Calculated properties

Formula; System; Functional; Remark; Isotropic ¹³C hyperfine coupling a [MHz]; Axial ¹³C hyperfine coupling b (A∥ = a + 2b) [MHz]; Net spin on the atom (in its Voronoi cell) [electrons]
3C-SiC; Si interstitial, 3C polytype, charge +3, spin 1/2, about C3v symmetry, nucleus: C with 5 Si at 1.82 to 2.02 Å, 1.82 Å from the atom with the most spin; PBEsol on HSE06 geometries; the cell is far too small for this state; 56.3; 0.08; 0.009